First-principles data

PET-OMat-S (machine-learned potential) run on AgCoH₆K₂ (P3̄m1) (remark: without LO-TO splitting) finished: highest optical phonon frequency at Γ = 1726 cm-1
DFT-PBEsol run on NPTi₃ (Cmcm) (remark: without LO-TO splitting) finished: highest optical phonon frequency at Γ = 648 cm-1
DFT-PBEsol run on Co2Ni3 (R-3m) (remark: without LO-TO splitting) finished: highest optical phonon frequency at Γ = 300 cm-1
PET-OMat-S (machine-learned potential) run on AuCu2Sn3 (R-3) (remark: without LO-TO splitting) finished: highest optical phonon frequency at Γ = 208 cm-1
rVV10 run on CF₂Sc₂ (P3̄m1) (remark: without LO-TO splitting) finished: highest optical phonon frequency at Γ = 634 cm-1
SevenNet-0 (machine-learned potential) run on FeNi₄Pt₃ (Immm) (remark: without LO-TO splitting) finished: highest optical phonon frequency at Γ = 223 cm-1
DFT-PBEsol run on FeGe₄NiY₂ (Amm2) (remark: without LO-TO splitting) finished: highest optical phonon frequency at Γ = 335 cm-1
DFT-PBEsol run on AuSi₂SrZn (I4̄m2) (remark: without LO-TO splitting) finished: highest optical phonon frequency at Γ = 407 cm-1
PET-OMat-S (machine-learned potential) run on BaCuPS₄ (I4̄) (remark: without LO-TO splitting) finished: highest optical phonon frequency at Γ = 494 cm-1
DFT-PBEsol run on Ag₂BaIn₂ (P4/nmm) (remark: without LO-TO splitting) finished: highest optical phonon frequency at Γ = 149 cm-1
PET-OMat-S (machine-learned potential) run on Ga₂In₃P₃Sb₂ (Cm) (remark: without LO-TO splitting) finished: highest optical phonon frequency at Γ = 321 cm-1
DFT-PBEsol run on FrNa₂P (Pmmn) (remark: without LO-TO splitting) finished: highest optical phonon frequency at Γ = 225 cm-1